Simulation summary

With r²SCAN+rVV10, we obtain for La2SiCl2 [R-3m] an electron band mass of 0.43 mₑ.